{"formula": "zincblende SiGe", "xc": "LDA", "cell volume per atom [Å3/atom]": 20.6}
{"formula": "WMoNbS₆", "sg": "#1", "xc": "GFN1-xTB (tight binding)", "bulk modulus [GPa]": 52}